Computed values

transition-state theory on optB88-vdW//r²SCAN+rVV10 gives the reaction RuO4 → RuO3* + O* at a full inhibitor layer of 1-octanethiol (bound by OctSH → C8H17S* + ½ H2; 5.7 per nm²), less one molecule per cell, on Ru (0001), bare (1.57 nm² surface unit cell, gas-phase pressure of 10 Pa) (remark: not checked against measurements; from a constrained structure, not a true saddle; its electronic state is in doubt; the product can fall back, so it assumes a further step that takes 1 s; the reference layer relaxed to a lower form; with estimated vibrations) a log10 of the site-normalised net rate (s⁻¹) at 150 °C, parallel reactions not considered of 2.4, a log10 of the site-normalised net rate (s⁻¹) at 250 °C, parallel reactions not considered of 2.0 and a log10 of the site-normalised net rate (s⁻¹) at 350 °C, parallel reactions not considered of 1.8.

transition-state theory on optB88-vdW//r²SCAN+rVV10 (no better than guessing on published processes) gives the initial uptake of WF6 with no inhibitor on bare W(110) surface versus an amorphous Si$_{3}$N$_{4}$ surface with 4.3 NH$_{2}$ per nm² and 4.3 NH per nm² (precursor supplied at 10 Pa) (remark: r2SCAN+rVV10 missed its lab check on sticking probabilities; first steps on ideal surfaces, not a film's selectivity; one patch of a glass that a learned potential made; the slab has a lower form; this approach missed its lab check on selectivity) a log10 of the relative uptake rate on W(110) versus Si$_{3}$N$_{4}$ at 250 °C of 0.0, a log10 of the relative uptake rate on W(110) versus Si$_{3}$N$_{4}$ at 400 °C of 0.3 and a log10 of the relative uptake rate on W(110) versus Si$_{3}$N$_{4}$ at 550 °C of 0.5.

r²SCAN+rVV10 gives bis(cyclopentadienyl)nickel adsorbed on Si(100)-(2×1), with one H on each dimer atom (1.18 nm² cell) a Δμ per cell on adsorption (positive for positive end outward) of 0.12 e Å, a vibrational zero-point term in the adsorption energy of 0.01 eV and an entropy of adsorption in the harmonic approximation at 250 °C and 1 bar of -154 J/(mol K).

r²SCAN+rVV10 gives the reaction [C2H3O2]* + MoO2(acac)2 → acac* + [C2H3O2]MoO2(acac)* (MoO2(acac)2 = bis(acetylacetonato)dioxomolybdenum) at a full inhibitor layer of acetic acid (bound by AcOH → C2H3O2* + ½ H2; 7.4 per nm²), less one molecule per cell, on W (110), bare (slab cell with a surface area of 1.48 nm²) (remark: not checked against measurements; from a constrained structure, not a true saddle; its electronic state is in doubt) a transition-state energy relative to the separated reactants of 5.86 eV and an activation barrier relative to the adsorbed state of 6.65 eV.

optB88-vdW//r²SCAN+rVV10 gives H2 adsorbed on a full inhibitor layer of methanesulfonic acid (bound by MeSO3H → CH3SO3* + ½ H2; 5.9 per nm²) on Mo (110), bare (slab cell with a surface area of 1.54 nm²) (remark: r2SCAN+rVV10 missed its lab check on layers' densities and losses) an energy of molecular adsorption, with negative values meaning bound of -0.19 eV.

transition-state theory on optB88-vdW//r²SCAN+rVV10 gives the reaction MoO2Cl2 → MoO2Cl2* (between the inhibitors) at a full inhibitor layer of 2,2,6,6-tetramethyl-3,5-heptanedione (enol) (bound by Hthd → C11H19O2* + ½ H2; 1.7 per nm²) on bare TiN(100) surface (1.78 nm² surface unit cell, gas-phase pressure of 10 Pa) (remark: not checked against measurements; from a constrained structure, not a true saddle; its electronic state is in doubt; the adsorbed precursor is ionized, so this holds only at about one per cell; the top may be a constrained point on the way into the layer; with estimated vibrations) a log k (base 10, k in s⁻¹) for the surface reaction from the adsorbed state at 400 °C of 10.2.

r²SCAN+rVV10 predicts that the reaction O-H* + Ru(PhEt)(Et-chd) → O-Ru(PhEt)(Et-chd·H)* (Ru(PhEt)(Et-chd) = (1-ethyl-1,4-cyclohexadiene)(ethylbenzene)ruthenium) on wurtzite CoO(0001) with 5.7 bridging OH per nm² (a model of native cobalt oxide) (slab cell with a surface area of 1.40 nm²) (remark: this method missed its lab check on barriers; a lower path may exist; crowded by its periodic images) has an activation barrier relative to the adsorbed state of 1.45 eV and a transition-state energy relative to the separated reactants of 0.38 eV.

transition-state theory on optB88-vdW//r²SCAN+rVV10 predicts that the reaction HfCp(NMe2)3 → C11H22HfN3* + H* (by C-H scission; HfCp(NMe2)3 = (cyclopentadienyl)tris(dimethylamido)hafnium) on Ir (111), bare (1.02 nm² surface unit cell, gas-phase pressure of 10 Pa) (remark: r2SCAN+rVV10 missed its lab check on sticking probabilities; assumes that the H is carried off; crowded by its periodic images; the adsorbed molecule has a nearly broken bond) has a log10 of the site-normalised net rate (s⁻¹) at 150 °C, parallel reactions not considered of 2.2, a log10 of the site-normalised net rate (s⁻¹) at 250 °C, parallel reactions not considered of 3.9, a log10 of the site-normalised net rate (s⁻¹) at 350 °C, parallel reactions not considered of 4.0 and a log10 of the site-normalised net rate (s⁻¹) at 450 °C, parallel reactions not considered of 4.0.

ωB97M-V//r²SCAN+rVV10 gives the reaction Ru(tmm)(CO)3 → Ru(tmm)(CO)2* + CO (Ru(tmm)(CO)3 = tricarbonyl(trimethylenemethane)ruthenium) at a full inhibitor layer of (dimethylamino)trimethylsilane (bound by SiMe3(NMe2) + H* → SiC3H9* + C2H7N; 3.1 per nm²), less one molecule per cell, on OH-covered m-HfO$_{2}$($\bar{1}$11) (terminal hydroxyls: 2.3 nm⁻², bridging hydroxyls: 2.3 nm⁻²) (slab cell with a surface area of 1.31 nm²) (remark: not checked against measurements; the reference layer relaxed to a lower form) a transition-state energy relative to the separated reactants of 1.78 eV, an activation barrier relative to the adsorbed state of 2.49 eV, a shift of the transition-state energy by the inhibitor, inhibited less uninhibited surface, each at its best site of 1.22 eV, a reaction energy to the adsorbed products, relative to the separated reactants of 1.42 eV and a reaction energy from the separated reactants to the separated products of 1.43 eV.

transition-state theory on r²SCAN+rVV10 gives Co(CO)3(NO) adsorbed on a full inhibitor layer of (dimethylamino)trimethylsilane (bound by SiMe3(NMe2) + H* → SiC3H9* + C2H7N; 2.8 per nm²), less one molecule per cell, on amorphous SiO$_{2}$ surface bearing 4.1 OH groups per nm² (1.45 nm² surface unit cell, gas-phase pressure of 10 Pa) (remark: not checked against measurements; one patch of a glass that a learned potential made; the slab has a lower form; with estimated vibrations) a log10 of the fractional coverage of physisorbed or chemisorbed intact molecules in equilibrium with the gas at 250 °C, not counting reactions of -7.7.

r²SCAN+rVV10 predicts that the reaction Si-H* + MoF6 → Si-MoF5* + HF on 4H-SiC(0001), with one H on each top Si atom (0.98 nm² cell) (remark: its electronic state is in doubt; on the hexagonally stacked one of this polytype's two terraces) has a d$_{TS}$(H–F) of the bond formed in the reaction of 0.99 Å, a d$_{TS}$(Mo–Si) of the bond formed in the reaction of 3.64 Å, a Si–H separation at the saddle point for the bond that breaks of 2.28 Å and a lower bound on the imaginary frequency of the transition state of 32 cm-1.

r²SCAN+rVV10 gives MoOCl4 adsorbed on Ge(100)-(2×1), with one H on each dimer atom (1.28 nm² cell) (remark: an electron probably moves on adsorption) a d$_{min}$(Mo_molecule–H_surface) of 2.35 Å and a Δd$_{max}$(Mo–Cl)/d$_{0}$ upon adsorption of 4 %.